First-principles data

compound, case, theory, remark, "surface stress f_xx (x along the 5.04 Å cell edge, tensile > 0) [N/m]", surface stress component perpendicular to the 5.04 Å axis (positive in tension) [N/m], shear surface stress along the 5.04 Å cell edge (absolute value) [N/m]
a free-standing (100) film of 12 cation layers cut from antipolar orthorhombic (Pbca) HfO2, "indexed on a 10.0 × 5.2 × 5.0 Å cell, bare", r²SCAN+rVV10, not checked against measurements, -2.36, 0.69, 0.01